Simulation summary

| formula | symmetry | method | mean Bader basin volume (Cu) [Å³] | mean Bader basin volume (In) [Å³] | mean Bader basin volume (Sn) [Å³] |
|---|---|---|---|---|---|
| Cu$_{2}$In$_{2}$Sn | C2/c | r2SCAN | 15.4 | 22.6 | 24.9 |